DFT results

compound & symmetry & theory & Re ε_r at 633 nm wavelength & imaginary dielectric function ε_2(633 nm) \\
\hline
RuYSb & Pnma, no. 62 & DFT-r2SCAN & 6.9 & 15 \\
SbAs2 & C2/m, no. 12 & r2SCAN+rVV10 & 11 & 10 \\
Sn4Al2La3 & C2/m, no. 12 & DFT-r2SCAN & 1.4 & 14 \\
La3Zn2Ge4 & C2/m & DFT-r2SCAN & 0.23 & 18 \\
PtYCa2Sr & P4/mmm, no. 123 & DFT-r2SCAN & -6.0 & 13 \\
InAuCuPd & F-43m, no. 216 & DFT-r2SCAN & -8.3 & 2.2 \\
TaNbCrMn & F-43m & DFT-r2SCAN & 12 & 30 \\
SnAu10Sr & Pmmm, no. 47 & DFT-r2SCAN & -8.6 & 12 \\
Ni3Dy2B6 & Cmmm, no. 65 & DFT-r2SCAN & -5.2 & 18 \\
RhNiTa4 & I422, no. 97 & DFT-r2SCAN & -2.1 & 30 \\
Al6Ga3Zn2 & R-3m, no. 166 & DFT-r2SCAN & -55 & 22 \\
AuPdSc & I4mm, no. 107 & DFT-r2SCAN & 5.0 & 5.3 \\
Ga2AgSc3 & P4/mmm, no. 123 & DFT-r2SCAN & -2.8 & 24 \\
Sc4GeTe4 & C2/m, no. 12 & r2SCAN+rVV10 & 7.9 & 14 \\
Zn2PtBa & R-3m, no. 166 & DFT-r2SCAN & -5.7 & 10 \\
Sn3AgTe4 & I4/mmm, no. 139 & r2SCAN+rVV10 & -2.9 & 37 \\